First-principles data

Calculations on vacancy-assisted copper migration in Mo3Al (space group Pm-3n, #223) (on Mo's site, paired with a vacancy of Mo) with DFT (r2SCAN) yield a net atomic charge of Cu from Bader analysis, lowest-energy state of -0.47 e, a magnetic moment of Cu in the lowest-energy state of 0 μ_B, a relaxation volume in the lowest-energy state of -5.5 Å^3, a d_min(Cu-Al) in the lowest-energy configuration of 2.60 angstrom and a d_min(Cu-Mo) in the lowest-energy configuration of 2.65 angstrom.

With r2SCAN on r2SCAN+rVV10 geometries, we obtain for a surface Cu atom (bonded to O, and to C, O and Mo of the adsorbate; 0.7 Å below the adsorbate-free surface's top heavy atom) beside intact adsorbed Mo(CO)6 on bare Cu2O(111) (coverage 0.81 per nm²) (remark: another termination may be more stable; the surface is metastable, as it has a lower form; partly dissociated, with a bond stretched by over 18%; includes a rearrangement of the slab; a bond of the surface opens) a Q_Bader of Cu (ground state) of 0.45 e and a Bader atomic charge q(Cu) in the core-hole final state, hole charge counted of 0.95 e.

With r2SCAN on r2SCAN+rVV10 geometries, we obtain for a surface Cu atom (bonded to 8 Cu, and to N of the adsorbate; 0.2 Å above the adsorbate-free surface's top heavy atom; one of 3 alike) beside reacted Sn(NMe2)4 (split into C6H18N3Sn (on Cu) and C2H6N (on Cu)) on uncovered (100) face of copper (coverage 0.99 per nm²) (remark: other products may be lower) a Q_Bader of Cu (ground state) of 0.19 e and a Bader atomic charge q(Cu) in the core-hole final state, hole charge counted of 0.69 e.